DFT results

Crystal; Functional; Remark; Result
Mo3Ge(111) on top of Pr2O2Se(0001); r2SCAN+rVV10 with HSE06 band edges; "this method failed a lab check: a barrier's change between two metals on one substrate; 4f levels left out"; "Schottky barrier to the conduction band 0.98 eV; Schottky barrier to the valence band 2.02 eV"
Ga2O3 on MoSe2 monolayer; dielectric-dependent PBE0; "a learned potential made the glass; this method failed its lab check"; computed E_g of the dielectric 4.686 eV
Zn(0001) on SnO2(101) (rutile type); r2SCAN+rVV10; this method failed its lab check; "work of interfacial separation per unit area 1.12 J m⁻²; work of adhesion W_ad (at most 2γ_metal) 1.12 J m⁻²; contact angle 21 degrees"
Ia-3 Gd2O3(110) on F-43m InAs(110); r2SCAN+rVV10 with HSE06 band edges; 4f levels left out; "E_v(Gd2O3) - E_v(InAs) -2.11 eV; E_c(Gd2O3) - E_c(InAs) 2.99 eV"
Zr2Ni(110) on TiS2(0001); r2SCAN+rVV10; this method failed a lab check: work of separation; interface separation energy 3.01 J m⁻²
ZnSnP2(100) deposited on Si3Ge(110) [diamond structure (100)], coincidence cell 2; r2SCAN+rVV10 with HSE06 band edges; not checked against measurements; "E_v(ZnSnP2) - E_v(Si3Ge) -0.71 eV; E_c(ZnSnP2) - E_c(Si3Ge) 0.18 eV"
tetragonal ZrO2(001) on Ba2OTe(001); r2SCAN+rVV10; -; "interface separation energy 0.63 J m⁻²; minimum distance across the interface d_min 2.85 Å; interface dipole Δ 1.31 eV"
Ru2Si/Si(110) metal-semiconductor junction, with segregated Pt; r2SCAN with HSE06 band edges; this method failed its lab check; "Schottky barrier to the conduction band 0.73 eV; Schottky barrier to the valence band 0.39 eV"